Computed values

Compound & Space group & Functional & Remark & E$_{form}$ [eV/atom] \\
\hline
intermetallic FePt$_{2}$ & Immm & PBEsol & - & -0.17 \\
intermetallic NiCu$_{2}$Al$_{3}$ & P-3m1 & PBEsol & - & -0.37 \\
ordered Sn$_{0.25}$Ge$_{0.625}$Si$_{0.125}$ & P3m1 & WC & doubtful: it includes the strain energy of another functional's geometry & 0.07 \\
Ga1 Ge3 Sb1 Te6 & R3m & rev-vdW-DF2 & doubtful: it includes the strain energy of another functional's geometry & -0.13 \\
GaScLi₂Se₄ & I4̄ & r²SCAN & - & -1.34 \\
Al2 Co2 Ge1 Si1 & Imma & LDA & doubtful: it includes the strain energy of another functional's geometry & -0.48 \\
ordered WS$_{0.5}$Se$_{1.5}$ & P-1 & rev-vdW-DF2 & - & -0.56 \\
zirconium palladium silicide (Zr$_{2}$PdSi$_{2}$) & Immm & BEEF-vdW & - & -0.90 \\
Ba2Cu2In & Immm & PBEsol & - & -0.14 \\
cesium lead bromide (CsPbBr$_{3}$) & Cmcm & SOGGA & - & -1.39 \\
Fe2AlGa3 & C2 & SevenNet-0 (machine-learned potential) & doubtful: it relaxed to a cell whose proportions differ from the given one's by over 8% & -0.17 \\
Sr2As2O2S3 & C2/m & optB86b-vdW & doubtful: it includes the strain energy of another functional's geometry & -1.64 \\
Mg3Pd2Ag3 & P-62m & OFR2 & doubtful: it includes the strain energy of another functional's geometry & -0.34 \\
GaIn3As4 & P2/m & PBEsol & - & 0.00 \\
Y2Zn4Al3Ga & C222 & r2SCAN+rVV10 & - & -0.48 \\
RbLaSTe & R3m & r²SCAN & - & -1.96 \\